DFT results

interstitial H in amorphous In-Ga-Zn oxide (In:Ga:Zn = 2:1:3), mean over sites by HSE06 (relaxed in HSE06) (remark: a learned potential made the glass; not checked against measurements; the RPA puts such levels lower in energy) -> depth of the (+1/-1) level below the conduction band edge with only the hydride included in charge state -1 -0.98 eV
Cl_O in amorphous In-Zn oxide (In:Zn = 1:2), at the oxygen site bound to zinc at 1.96 and 2.03 Å and to indium at 2.06 and 2.46 Å prior to defect formation by DD-PBE0 (remark: a learned potential made the glass; not checked against measurements; one site in one model; the ion has left its site, so it's more like an interstitial near a neutral vacancy; a lower form of another sort isn't counted) -> (+/-) defect level below the bottom of the conduction band -0.18 eV
interstitial H in amorphous In-Ga-Zn oxide (In:Ga:Zn = 1:1:4), 156-atom sample no. 5 by HSE06 (remark: a learned potential made the glass; not checked against measurements; the RPA puts such levels lower in energy) -> charge transition level ε(+1/-1) below the CBM using the lowest-energy site of each charge state (-1 state restricted to the hydride) -0.79 eV, CTL (+1/-1) depth from the CBM, most stable site at each charge -0.55 eV
fluorine-on-oxygen substitutional defect in amorphous indium-gallium-zinc oxide (In:Ga:Zn molar ratio of 1:3:2), at the oxygen site whose three bonds to gallium measured 1.85, 1.87 and 1.89 Å before defect formation by HSE06 (relaxed in HSE06) (remark: a learned potential made the glass; not checked against measurements; one site in one model; the ion has left its site, so it's more like an interstitial near a neutral vacancy) -> (+/-) defect level below the bottom of the conduction band 0.05 eV
oxygen interstitial in a-InGaZnO₄, site with a peroxo group for q = 0, binding Ga (1.88 Å) and Zn (1.98 Å) through one O, Zn (2.02 Å) and In (2.45 Å) through the other by r2SCAN (remark: a learned potential made the glass; not checked against measurements, and a related check on crystals missed; the RPA puts such levels lower in energy; one site in one model; includes a lasting rearrangement of the glass) -> (0/2-) defect level below the bottom of the conduction band 0.98 eV
interstitial H in amorphous In-Ga-Zn oxide (In:Ga:Zn = 3:1:2), 168-atom sample no. 5 by HSE06 (remark: a learned potential made the glass; not checked against measurements; the RPA puts such levels lower in energy; the trap may ionise in a larger cell) -> CTL (+1/-1) depth from the CBM, most stable site at each charge -0.81 eV
self-trapped holes (a peroxide at charge +2) in amorphous In-Ga-Zn oxide (In:Ga:Zn = 4:1:1), on atoms within a few Å of an O site at the top of the valence band, originally bonded to Ga at 1.83 Å, Zn at 1.94 Å, Zn at 2.10 Å, In at 2.17 Å by DD-PBE0 (remark: a learned potential made the glass; not checked against measurements, and a related check on crystals missed; one site in one model) -> (2+/0) defect level below the bottom of the conduction band 1.65 eV, (2+/0) defect level above the top of the valence band 1.31 eV
h-BN (monolayer, free-standing), defect: CO_N by rev-vdW-DF2 (remark: the conduction band edge is a weakly bound state; such values missed their lab check) -> (+/0) defect level below the bottom of the conduction band 4.60 eV, (0/-) defect level below the bottom of the conduction band 2.01 eV